Formula; Space group; experiment; Theory; Result
rhombohedral Ba2Ni9B6; R-3c; -; r2SCAN meta-GGA; E_form -0.32 eV per atom
TlAuTe; P63/mmc; -; r2SCAN+rVV10; E_form -0.19 eV per atom
monoclinic OsSiTe; P2/m; -; r2SCAN meta-GGA; "ρ_calc 9.99 g/cm^3; formation energy with respect to competing phases 506 meV per atom; cohesion energy 4.83 eV per atom; density of states at the Fermi energy 0.41 per eV per atom"
cotunnite-type strontium dichloride; -; SrCl2 (Fm-3m): formation enthalpy = -828.4 kJ/mol, or -2.862 eV/atom (298 K); r2SCAN+rVV10; E_form -2.93 eV per atom